Calculated properties

The (30-1) surface of HgCdTe2 [Cm] (ending in half a plane of HgCdTe2 over HgCdTe2, from the bulk band edges) was studied in r2SCAN+rVV10, where its ionization potential equals 5.36 eV.
The random-alloy phase of (CoxPd1−x)2MnAl (x = 0.75) [Fm-3m] was studied in r2SCAN, where its mean nearest neighbour distances (Co–Mn) equals 2.49 Å, its mean nearest neighbour distances (Co–Al) equals 2.50 Å, its mean nearest neighbour distances (Pd–Mn) equals 2.59 Å and its mean nearest neighbour distances (Pd–Al) equals 2.57 Å.
Within HSE06, C28H22CuN8O6(010) surface [P-1] (H-terminated, with O (out of CHO), H, half a plane of H, H, 2 N, C, CH (out of CHO) and O beneath, from the bulk band edges) is found to have an electron affinity of 2.83 eV.
The (0001) surface of CaLa2Se3 [P-3m1] (ending in half a plane of Ca over Se) was studied in r2SCAN+rVV10, where its tensile surface stress averaged over directions equals -0.2 N/m.
F_Te in ordered CdTe0.25Se0.75 [Pmm2] was studied in r2SCAN+rVV10 with HSE06 band edges (remark: further charges may be stable), where its transition level above valence band (+1/-1) equals 1.25 eV and its transition level below conduction band (+1/-1) equals 0.03 eV.
Ni_i migration in calcium fluoride (CaF2) (fluorite-type, neutral) was studied in HSE06 (remark: this method missed its lab check), where its migration barrier (in all three dimensions) equals 0.66 eV.
Within r2SCAN with HSE06 band edges, Sc vacancy in zircon-type ScPO4 [I41/amd] is found to have a zero phonon line (electron capture at charge -2) of 4.58 eV, a relaxation energy (electron capture at charge -2) of 1.27 eV, a mean phonon energy (electron capture at charge -2) of 82 meV, a lower bound on the Huang Rhys factor (electron capture at charge -2) of 15.4, a classical barrier to nonradiative capture (electron capture at charge -2) of 2.16 eV and an emission peak if radiative (electron capture at charge -2) of 3.31 eV.
Within r2SCAN, SrZn5(0001) surface [P6/mmm] (terminated by 3 Zn, with SrZn2 beneath and, on the other side, SrZn2-terminated, with 3 Zn beneath) is found to have a mean surface energy of 1.10 J/m² and a mean tensile surface stress averaged over directions of 1.3 N/m.
Within r2SCAN+rVV10, the (100) surface of Cu2MgSnTe4 [P-42m] (ending in half a plane of CuSn over 2 Te) is found to have a surface energy of 0.58 J/m².
Ti4CrSi3(211) surface [I4/mcm] (Ti-terminated, with 2 Ti beneath) was studied in r2SCAN, where its work function equals 3.51 eV.
IrV3O9(100) surface [C2/c] (terminated by half a plane of Ir, with O beneath, from the bulk band edges) was studied in HSE06, where its ionization potential equals 7.27 eV.
The (0001) surface of AgSn2TeS3 [R-3m] (ending in half a plane of Sn over Te, from the bulk band edges) was studied in HSE06, where its ionization potential equals 5.07 eV.